ScBi2FeO6 in R3 by mBJ => net magnetization 0.50 μB per atom
Fe2Co4AgSi in R-3m by PBEsol => net magnetization 1.19 μB per atom